Calculated properties

formula  symmetry  method  remark  energy of mixing ΔE_mix (reference states: Li2O and Rb2O, both in space group Fm-3m) [meV/atom]
ordered Rb0.25Li1.75O  P-43m  MACE-MPA-0 (machine-learned potential)  doubtful: the cell and its end members may not have kept one structure  276.7
Rb5Li3O4  P-43m  DFT-LDA  doubtful: it includes the strain energy of another functional's geometry  398.0